DFT results

Task: estimate the LDA result for trigonal Si₂CGe in P3m1 (ε_biax = +3% in the (0001) plane, all other strains zero).
Answer: electronic DOS in a window of about ±0.2 eV centered on the Fermi energy 0.131 states/eV per atom

Task: estimate the r2SCAN result for tetragonal RuCaO₂S in P4/mmm (lattice fixed to that of SrRuO₂S).
Answer: theoretical band-gap energy 0.00 eV